Computed values

| compound | system | method | remark | energy relative to AbCaB CaBcA stacking [meV per unit cell] | interlayer spacing d (between the facing atomic planes) [Å] |
|---|---|---|---|---|---|
| a parallel bilayer of Bi2SeTe2 in AbCaB BcAbC stacking | sites lettered from the bottom, anions in capitals | LDA | not checked against measurements | 163.26 | 3.740 |